DFT results

| Formula | Space group | Case | Method | Remark | Result |
|---|---|---|---|---|---|
| 4H-SiC | P63mc | Zn on Si's site, 4H polytype, hexagonal (h) Si site, charge -2 | PBEsol | from a small supercell, whose images affect the defect strongly | separation between the zinc atom and each of its 3 nearest carbon atoms 2.01 angstrom; harmonic zinc–carbon stretch constant for the 3 closest carbon atoms 6.9 eV/Å²; distance between Zn and its 4th closest C neighbour 2.03 angstrom; Zn–C stretching force constant for the 4th nearest C atom 6.1 eV/Å² |
| carbon | Fd-3m, #227 | Zn in an interstitial position (Zn_i), q = -1, spin S = 1/2 | HSE06 | from a small supercell, whose images affect the defect strongly | distance between Zn and its nearest C neighbour 1.74 angstrom; Zn–C stretching force constant for the nearest C atom 29.7 eV/Å²; distance between Zn and its 2nd closest neighboring C atom 1.76 angstrom; Zn–C stretching force constant for the 2nd nearest C atom 22.5 eV/Å²; distance between Zn and its 3rd closest C neighbor 1.77 angstrom; Zn–C stretching force constant for the 3rd nearest C atom 26.1 eV/Å² |